DFT results

HfAl2 in Cmmm, No. 65 was studied in DFT-HSE06, where its volume per atom equals 17.6 A^3/atom.